DFT results

[DD-PBE0 on HSE06 geometries] baddeleyite-type hafnium(IV) oxide, Sr on the Hf site adjacent to an interstitial Cu atom (Sr_Hf–Cu_i), charge +2, spin 1/2, about C1 symmetry, nucleus: Hf with 7 O at 2.01 to 2.33 Å, 2.08 Å from the atom with the most spin (remark: the isotropic part lacks core polarization): Hf-177 isotropic HFCC = -26.1 MHz, axial part (A∥ − A_iso)/2 of the ¹⁷⁷Hf hyperfine tensor = -0.78 MHz